DFT results

When the initial uptake of tetrakis(dimethylamido)hafnium after the inhibitor butanal (100 Pa; a full layer wherever it stays) on bare W(110) versus methylated amorphous SiO2 (a model of SiOCH), with 2.8 Si-CH3 and 1.4 OH per nm² (precursor at 10 Pa) is calculated with transition-state theory on rev-vdW-DF2//r2SCAN+rVV10 (no better than guessing on published processes) (remark: this method missed its lab check on sticking probabilities; first steps on ideal surfaces, not a film's selectivity; one patch of a glass that a learned potential made; the slab may have a lower form; this approach missed its lab check on selectivity; uptake on SiOCH may be too high; uptake on W(110) may be too high), the log10 of the ratio of the uptake rate on W(110) to that on SiOCH at 150 °C is -19.7, the log10 of the ratio of the uptake rate on W(110) to that on SiOCH at 250 °C is -18.0 and the log10 of the ratio of the uptake rate on W(110) to that on SiOCH at 350 °C is -16.8.